Calculated properties

Q: What does r2SCAN+rVV10//rev-vdW-DF2 give for the reaction MoCl5* → MoCl4* + Cl* on Mo(110) precovered with 10.7 H per nm² (1.12 nm² cell) (remark: the same calculation in rev-vdW-DF2 missed its lab check on clean surfaces' barriers; the layer rearranges into a higher form than its reference, and a lower one may exist; an adsorbed state may be short-lived; it may split as it lands; a ligand has nearly left the adsorbed molecule; the saddle has no imaginary mode on a rigid slab)?
A: The activation energy from the adsorbed reactant is 0.03 eV.

Q: What does r2SCAN+rVV10//rev-vdW-DF2 give for the reaction 5 Ni(EtCp)2(g) + 3 AlI3(g) → Ni5Al3(s) + 10 cyclo[C(CHCH3)CHCHCHCH](g) + 5 H2(g) + 9/2 I2(g) (remark: this method missed its lab check, putting depositions too far uphill)?
A: The ZPE-uncorrected reaction energy (electronic energies only) is 14.86 eV, the ΔG_rxn (200 °C, each gas at 1 bar) is 5.79 eV, the ΔG_rxn (300 °C, each gas at 1 bar) is 4.22 eV and the ΔG_rxn (400 °C, each gas at 1 bar) is 2.63 eV.

Task: estimate the B3LYP-D4/C-PCM result for the fifth intermediate in the aqueous cleavage of the Si-N bond of Si(NH2)3-NH2 (a cluster model of silicon nitride) by H3PO4 with H3O⁺ (3 further explicit waters, etchant at 1 mol/L, its parts already together, associative path; at this point: adduct).
Answer: Si–N_LG distance (LG: leaving group) 1.811 angstrom

Task: estimate the ωB97X-D3(BJ) result for the gas-phase silylation TS for RuCl2(CO)3 + Si2H6 → Ru(SiH3)Cl(CO)3 + SiH3Cl (singlet path).
Answer: length of the forming Si–Cl bond 2.25 angstrom and Mayer bond index for the forming Si-Cl bond 0.72

Q: What does r²SCAN give for interstitial C in a stack of orthorhombic Hf0.5Zr0.5O2 between TiN(111) electrodes with 5.6 more O per nm² (1.4 Å from the electrode's outer plane at interface 1, 6.3×10¹³ per cm²) (remark: one site in one model; the defect moves or rebonds away from this site; not checked against measurements)?
A: The formation energy at the electrode's Fermi level (against graphite) is -1.03 eV.

Q: What does r2SCAN with HSE06 band edges give for Ca on Ga's site in wurtzite GaN (space group P63mc) (in the growth that favours it most, with chemical potentials relative to the elements of -1.25 eV for Ca and -0.27 eV for Ga) (remark: not converged with the cell's size; not checked against measurements)?
A: The E_f(q = -1, E_F = E_VBM) is 3.84 eV and the E_form (E_F at midgap) is 2.23 eV.

Task: estimate the CCSD(T)//ωB97X-D3(BJ) result for gas-phase formation of the bare Ni⁺ ion via e⁻ + Ni(PF3) → Ni⁺ + PF3 + 2e⁻ (remark: not checked against measurements; a large triples correction).
Answer: thermochemical onset at 0 K 9.38 eV

Q: What does r2SCAN-D4/SMD//B3LYP-D4 with no outer waters give for the aqueous conversion of [NbO2(OH)3]²⁻ (distorted trigonal bipyramidal, singlet) to [NbO(OH)5]²⁻ (octahedral, singlet) (balanced by liquid water) (remark: not checked against measurements)?
A: The standard Gibbs energy change (ΔG°, 25 °C) is 5.7 kJ/mol.